MgTlF3 (Pm-3m), neutral Tl interstitial, 40-atom cell; HSE06; calculated max. energy gap near E_F: 0.688 eV; calculated HOMO-LUMO gap: 0.000 eV